In5NAs4 [Cm] by SevenNet-l3i5 (machine-learned potential) (remark: without LO-TO splitting) -> highest phonon wavenumber at q = 0 (without LO–TO splitting) 382 cm-1
Sr4MgHf3O10 [I-4m2] by CHGNet 0.3.0 (machine-learned potential) (remark: without LO-TO splitting) -> highest phonon wavenumber at q = 0 (without LO–TO splitting) 722 cm-1
TiWO5 [Amm2] by PET-OMat-S (machine-learned potential) (remark: without LO-TO splitting) -> highest phonon wavenumber at q = 0 (without LO–TO splitting) 808 cm-1
SrSnBi2 [I4/mmm] by PET-OMAD-S (machine-learned potential) (remark: without LO-TO splitting) -> highest phonon wavenumber at q = 0 (without LO–TO splitting) 124 cm-1